DFT results

## Ca2FeTeO6 (P-1)
r2SCAN+U results
formation energy per atom: -2.28 eV/atom

## orthorhombic MnPd₂Te₂ (#72)
DFT (r2SCAN) results
formation energy per atom: -0.33 eV/atom

## Ba4Sr2Pd (C2/m)
DFT (r2SCAN) results
formation energy per atom: -0.21 eV/atom

## monoclinic Cs₄AsH (#15)
r2SCAN+rVV10 results
formation energy per atom: -0.38 eV/atom

## tetragonal CsK₂TaTe₄ (#121)
r2SCAN+rVV10 results
formation energy per atom: -0.94 eV/atom

## hexagonal Ba₇H₁₂I₂ (#174)
DFT (r2SCAN) results
formation energy per atom: -0.87 eV/atom

## orthorhombic Ag₂ThCl₆ (#58)
r2SCAN+rVV10 results
formation energy per atom: -1.69 eV/atom

## monoclinic VTe₃ (#14)
r2SCAN+rVV10 results
formation energy per atom: -0.35 eV/atom

## tetragonal Fe₂Rh₃ (#139)
DFT (r2SCAN) results
formation energy per atom: -0.18 eV/atom

## struvite-type NH₄NiPO₄·6H₂O
r2SCAN+U+rVV10 results
formation energy per atom: -1.21 eV/atom

## monoclinic Mn₂ZrO₆ (#12)
r2SCAN+U results
formation energy per atom: -2.43 eV/atom

## rhombohedral Na₄BiIn₃O₈ (#166)
DFT (r2SCAN) results
formation energy per atom: -1.73 eV/atom

## tetragonal MgPd₅Cu₂ (#139)
DFT (r2SCAN) results
formation energy per atom: -0.27 eV/atom

## RhIrP6 (C2/m)
DFT (r2SCAN) results
formation energy per atom: -0.71 eV/atom

## InHf5S8 (C2/m)
DFT (r2SCAN) results
formation energy per atom: -1.58 eV/atom

## C16H24N6O22 (P-1)
r2SCAN+rVV10 results
formation energy per atom: -0.77 eV/atom